Computed values

Cs3Cr3Bi7As2 [Cm] by r2SCAN meta-GGA → net moment 0.20 μB per atom
Cu2HgGeS4 [Pc] by HSE06 hybrid DFT → computed band gap 1.24 eV [measured: Cu2HgGeS4 (high-temperature orthorhombic, Pmn21): band gap 1.6 eV]
columbite-type nickel niobate by r²SCAN+U (remark: the magnetic order is undecided) → largest atomic moment 1.70 μB, magnetisation 0.23 T, lead of parallel spins over the best other order 0.0 meV per magnetic atom
K2Mn2CrS4 [Ibam] by r²SCAN+rVV10 → computed band gap 0.51 eV